Computed values

NaBiGe2Cl8 in P-1 / r2SCAN+SOC / r2SCAN gap with SOC 2.14 eV
Mg4Te3Se in R3m / r2SCAN+rVV10 / m_e* 0.24 m0
CuPd2Sr6 in C2/m, no. 12 / r2SCAN+rVV10 / VLT (10 nm film) 57 % / energy width ΔE of the hyperbolic window 0.00 eV / mean interband ε″ (800–2500 nm) 25
Co2Sc2Pa in Immm, no. 71 / DFT (r2SCAN) / mean interband ε″ (800–2500 nm) 28
ZnPd4Mg5 in P4/mmm, no. 123 / DFT (r2SCAN) / L* 87 / redness (a*) 2 / CIE 1976 b* coordinate 2 / C* value in CIELAB color space 3
Ga2AlCrS6 in C2/c / DFT (r2SCAN) / Ga–S nearest-neighbor distance 2.25 angstrom / Al–S nearest-neighbor distance 2.38 angstrom / Cr–S nearest-neighbor distance 2.39 angstrom
InAu6Ag5 in Immm, no. 71 / DFT (r2SCAN) / imaginary part of the interband dielectric function at 3 eV 6.0 / imaginary part of the interband dielectric function at 5 eV 4.2
SnKS4 in P21/c, no. 14 / hybrid DFT (HSE06) / theoretical E_g (direct) 2.37 eV / theoretical electronic band gap E_g with SOC included 2.31 eV / theoretical minimum direct band gap with spin-orbit coupling 2.37 eV; vs experiment: band gap = 2.08 eV (monoclinic), band gap = 2.16 eV (monoclinic)
LiGd4CuO8 in Cmmm / DFT (r2SCAN) / Néel temperature T_N 8.4 K / magnetic ordering temperature in the mean-field approximation 14 K / Weiss temperature -22 K / spin-wave bandwidth 1.1 meV / maximum spin-wave velocity 0.33 km s⁻¹
RaHBr in P4/nmm / r2SCAN+rVV10 / m*_DOS (electrons) 0.51 m0 / effective density of states at the conduction band edge at 300 K 9.1e+18 cm⁻³ / splitting between the lowest and second-lowest conduction bands 0.53 eV / hole eff. mass 1.4 m0 / density-of-states mass m_d* for holes 2.5 m0 / VB effective density of states at 300 K 1e+20 cm⁻³
C15H16AgN3O3S in P-1, no. 2 / r2SCAN+rVV10 / 44 component of the elastic stiffness tensor in Voigt notation 4.1 GPa / 55 component of the elastic stiffness tensor in Voigt notation 10.4 GPa / 66 component of the elastic stiffness tensor in Voigt notation 1.8 GPa / 14 component of the elastic stiffness tensor in Voigt notation 0.7 GPa / 15 component of the elastic stiffness tensor in Voigt notation 2.9 GPa / 16 component of the elastic stiffness tensor in Voigt notation 0.4 GPa
Au8Ag4Ba in I4/mmm, no. 139 / DFT (r2SCAN) / cell volume per atom 20 A^3/atom